{"formula": "Cd4SeS2Te", "sg": "Cm", "xc": "r²SCAN", "mh* (harmonic average over directions) [m_e]": 0.322, "excess enthalpy over a mechanical mixture of Cm Cd4Se3Te and Cm Cd4S3Te [meV atom⁻¹]": 1.317}
{"formula": "D019 Fe3Ga", "sg": "P63/mmc", "case": "Ag substituting for Ga, 1 in 6", "xc": "HISS", "DOS near EF (about ±0.4 eV) [states/eV per atom]": 0.286, "spin polarisation near the Fermi level [%]": -33.06, "net spin magnetic moment per cell [μB]": 50.72, "largest local magnetic moment (spin contribution) [μB]": 3.012}
{"formula": "In5As3S3", "sg": "Pm", "case": "Zn substituting for In (next to 4 As), 1 in 15", "xc": "HSE", "energy of substitution [eV]": 0.9}
{"formula": "Sc2PtPdGa4", "sg": "Amm2", "case": "(010) surface, 6.3 Å film", "xc": "HSE", "calculated electronic band gap [eV]": 0.0}
{"formula": "Ni6 Sc1 Si6", "sg": "P-31m, #162", "case": "copper substituting for nickel, 1 of 18 replaced", "xc": "PET-OMat-S (machine-learned potential)", "energy of substitution [eV]": 0.9}
{"formula": "CaMg4Au2", "sg": "P42/mnm", "case": "neutral Mg vacancy, 28-atom cell", "xc": "r²SCAN", "avg. 1NN radial relaxation around the defect (+ outward, − inward) [Å]": -0.038, "maximum atomic displacement in the host lattice [Å]": 0.263}
{"formula": "C7 Ta6 V1", "sg": "R-3m, #166", "case": "niobium substituting for tantalum (site 3 of 3), dopant: Nb, 16.7%", "xc": "HSE", "DOS near EF (about ±0.4 eV) [states/eV per atom]": 0.295}
{"formula": "Bi2 Pb1 Po4", "sg": "R-3m, #166", "xc": "PET-MAD-S 1.6 (machine-learned potential)", "remark": "doubtful: it includes the strain energy of another functional's geometry", "formation energy from the elements [eV/atom]": -0.2}